Computed values

Crystal	Symmetry	Case	Functional	Result
hexagonal AlCo3Mo2	P63/mmc, #194	-	EAM (force field)	lowest optical phonon frequency at Γ (imaginary shown as negative) 27.16 cm⁻¹
hexagonal InHf4MgC2	P-6m2, #187	-	PET-OMat-S (machine-learned potential)	elastic stiffness coefficient c44 42.19 GPa; polycrystalline Poisson's ratio ν (Hill average) 0.251; longitudinal sound velocity vl (polycrystalline) 4.427 km/s; shear sound speed (polycrystalline) 2.551 km/s; θD^el 321.8 K
monoclinic Pb2BaCs2Te4	C2/m, #12	applied [001]–[010] shear of +3.6%	evGW0@r2SCAN	computed Eg 1.60 eV
monoclinic ordered Ga0.125Al0.875P0.25As0.75	Pm, #6	ε_biax = -1% in the (100) plane	DFT (PBEsol)	atomic volume 22.0 A^3/atom